Simulation summary

Calculations on Zr2TiSiO8 in I-4m2, tetragonal (-2% isotropic strain within the (001) plane) with PBE yield an energy relative to the unstrained structure of 10.69 meV atom⁻¹ and an average in-plane stress (tensile positive) of -7.103 GPa.
With PET-OMAD-S+D3(BJ) (machine-learned potential), we obtain for CsPt2Se3 in R-3m, rhombohedral (-0.5% isotropic strain within the (0001) plane) an energy relative to the unstrained structure of 0.295 meV atom⁻¹ and an average in-plane stress (tensile positive) of -0.374 GPa.
Calculations on hexagonal diamond Si (+4.5% isotropic strain within the (0001) plane) with EDIP (force field) yield an energy relative to the unstrained structure of 53.38 meV atom⁻¹ and an average in-plane stress (tensile positive) of 9.088 GPa.
Calculations on rutile SnO2 in P42/mnm, tetragonal (uniaxial [100] strain of +2%) with rigid-ion Morse (force field) yield an energy relative to the unstrained structure of 2.667 meV atom⁻¹ and an applied uniaxial stress (σ > 0 for tension) of 3.618 GPa.
Calculations on In8N5P3 in P3m1, trigonal (+1.5% isotropic strain within the (0001) plane) with PET-OMat-S+D3(BJ) (machine-learned potential) yield an energy relative to the unstrained structure of 3.815 meV atom⁻¹ and an average in-plane stress (tensile positive) of 2.094 GPa.
With r²SCAN, we obtain for Cd2HgS3 in I-4m2, tetragonal (+1% isotropic strain within the (001) plane) an energy relative to the unstrained structure of 0.601 meV atom⁻¹ and an average in-plane stress (tensile positive) of 0.423 GPa.
Calculations on In5AlN6 in Cm, monoclinic (ε = +2.25% along [100], all other strain components zero) with LDA yield an energy relative to the unstrained structure of 5.163 meV atom⁻¹ and an applied uniaxial stress (σ > 0 for tension) of 5.015 GPa.
Calculations on Li4TiO4 in Cmcm, orthorhombic (+4.5% shear, axes [001] and [010]) with rigid-ion Morse (force field) yield an energy relative to the unstrained structure of 2.662 meV atom⁻¹ and a tangential stress of 1.871 GPa.
Calculations on Ti2Ni2GeSi in P21/m, monoclinic (+0.5% isotropic strain within the (010) plane) with r²SCAN yield an energy relative to the unstrained structure of 0.563 meV atom⁻¹ and an average in-plane stress (tensile positive) of 1.422 GPa.
With PET-MAD-S 1.6 (machine-learned potential), we obtain for Hf3MoC4 in R-3m, rhombohedral (+1.5% isotropic strain within the (0001) plane) an energy relative to the unstrained structure of 8.576 meV atom⁻¹ and an average in-plane stress (tensile positive) of 7.587 GPa.
Calculations on In2Ga4ScAlSe12 in P1 (+1.5% biaxial strain in the (010) plane, other dimensions held) with PBE (remark: doubtful: it includes the strain energy of another functional's geometry) yield an energy relative to the unstrained structure of -10.81 meV atom⁻¹.
With AM05, we obtain for YScTa2O8 in P2, monoclinic (+1.6% equibiaxial strain in (001), other strain components zero) an energy relative to the unstrained structure of 6.210 meV atom⁻¹ and an average in-plane stress (tensile positive) of 5.069 GPa.
Calculations on Ba2SnTiO6 in Fm-3m (-1% uniaxial strain along [110]) with PET-MAD-S 1.6 (machine-learned potential) yield an energy relative to the unstrained structure of 1.151 meV atom⁻¹ and an applied uniaxial stress (σ > 0 for tension) of -2.766 GPa.
Calculations on Mn2Co3Ni3 in Pmm2 (+4.5% shear strain between [100] and [001]) with PET-OMat-S (machine-learned potential) yield an energy relative to the unstrained structure of 9.136 meV atom⁻¹ and a tangential stress of 5.833 GPa.
With LDA, we obtain for InAlO3 in Cm, monoclinic (-3% isotropic strain within the (001) plane) an energy relative to the unstrained structure of 11.54 meV atom⁻¹ and an average in-plane stress (tensile positive) of -4.953 GPa.
Calculations on Sn3Si4Ge7 in R3m, rhombohedral (+1.5% equibiaxial strain in (0001), other strain components zero) with r²SCAN yield an energy relative to the unstrained structure of 5.561 meV atom⁻¹ and an average in-plane stress (tensile positive) of 2.367 GPa.
With rev-vdW-DF2, we obtain for Hg2SeTe in P3m1, trigonal (uniaxial [11-20] strain of +3%) an energy relative to the unstrained structure of 2.030 meV atom⁻¹ and an applied uniaxial stress (σ > 0 for tension) of 0.663 GPa.
With PBE, we obtain for Y3InN4 in R-3m, rhombohedral (-1.2% isotropic strain within the (0001) plane) an energy relative to the unstrained structure of 4.734 meV atom⁻¹ and an average in-plane stress (tensile positive) of -4.505 GPa.
With Stillinger-Weber (force field), we obtain for Cd2ZnTe3 in Cm, monoclinic (ε = +1% along [001], all other strain components zero) an energy relative to the unstrained structure of 0.737 meV atom⁻¹ and an applied uniaxial stress (σ > 0 for tension) of 0.737 GPa.
Calculations on InGaO3 in Cm, monoclinic (+1.5% shear, axes [010] and [100]) with PBE yield an energy relative to the unstrained structure of 0.257 meV atom⁻¹ and a tangential stress of 0.480 GPa.
With EAM (force field), we obtain for Fe3Co4Ni5 in Pmm2, orthorhombic (+3.6% shear, axes [001] and [010]) an energy relative to the unstrained structure of 4.848 meV atom⁻¹ and a tangential stress of 3.886 GPa.
Calculations on ZrNb2V3N6 in P3m1, trigonal (uniaxial [0001] strain of -1%) with PET-OMAD-S (machine-learned potential) yield an energy relative to the unstrained structure of 1.466 meV atom⁻¹ and an applied uniaxial stress (σ > 0 for tension) of -4.862 GPa.
Calculations on Sc2H3P3O9 in P63/m, hexagonal (+3.6% isotropic strain within the (0001) plane) with PBE yield an energy relative to the unstrained structure of 3.935 meV atom⁻¹ and an average in-plane stress (tensile positive) of 1.211 GPa.
With PBEsol, we obtain for Al4PAs3 in Amm2, orthorhombic (-2.4% isotropic strain within the (001) plane) an energy relative to the unstrained structure of 9.494 meV atom⁻¹ and an average in-plane stress (tensile positive) of -2.899 GPa.